DFT results

We ran DFT-r2SCAN on the (20-1) surface of Zn8(NH2)3(OH)2F11 [P1] and found that its specific surface energy is 0.3 J/m^2.

We ran r2SCAN+rVV10 on BeCaF4O4SSr [I-4m2] and found that its incompressibility is 80 GPa.

We ran DFT-r2SCAN on AcNiZn intermetallic [Pnma] and found that its mass per unit volume is 8.94 g/cc, its energy relative to the most stable decomposition products is 51 meV/atom, its E_coh is 3.48 eV atom⁻¹ and its Fermi-level density of states is 0.57 per eV per atom.

When Al2GaN5SiZn [P2_1] is calculated with DFT-HSE06, the total magnetic moment per atom is 0.0 Bohr magnetons per atom.